{"formula": "HfO₂", "case": "Hf PKA, m-phase baddeleyite, axes a < b < c, monoclinic angle 99°, bound to 7 O, 192-atom cell, 0 K, struck atom sent about 3° off [010], 38° away from pointing at a bonded neighbour, impact parameter 1.3 Å relative to the O atom 1.6 Å in front, one simulation at a recoil energy of 42.8 eV", "xc": "r2SCAN molecular dynamics", "distance of the struck atom from its site (at 9.58 fs) [Å]": 0.64, "distance of the struck atom from its site (at 12.96 fs) [Å]": 0.85, "distance of the struck atom from its site (at 18.29 fs) [Å]": 1.16, "distance of the struck atom from its site (at 28.03 fs) [Å]": 1.69, "distance of the struck atom from its site (at 40.68 fs) [Å]": 2.34, "distance of the struck atom from its site (at 62.06 fs) [Å]": 3.17}
{"formula": "surface reaction CH₃N(C)CHCH(O)N(CH₂)CH₃_ads → CH₃N(C)CHCH(O)N(CH)CH₃_ads + H_ads on single-crystal Co(0001)", "xc": "r2SCAN+rVV10//rev-vdW-DF2", "remark": "the same calculation in rev-vdW-DF2 missed its lab check; its magnetic state may differ from rev-vdW-DF2's", "activation barrier from the adsorbed reactant [eV]": 0.81}
{"formula": "reaction Ni(CH2CHCH2)(Cp)* → Ni(CH2CCH2)(Cp)* + H* on Si-terminated NiSi2(111) precovered with 5.2 H per nm²", "case": "1.15 nm² surface supercell", "xc": "r2SCAN+rVV10//rev-vdW-DF2", "remark": "the same calculation in rev-vdW-DF2 missed its lab check on clean surfaces' barriers; the saddle is mainly another motion than the bond's breaking", "activation barrier from the adsorbed reactant [eV]": 1.50, "energy of the transition state relative to the gas-phase reactant [eV]": -0.26}
{"formula": "polar orthorhombic (Pca21) Hf0.5Zr0.5O2 with Al on 6.25% of the cation sites, Ti on 3.12% of the cation sites and compensating vacancies on 1.56% of the O sites", "case": "stress-free, one quasi-random Zr15Hf14Al2TiO63 cell, lowest unconstrained path found for polarization reversal in 32 formula units", "xc": "DFT-LDA", "remark": "not checked against measurements", "switching barrier [meV per formula unit]": 26.2}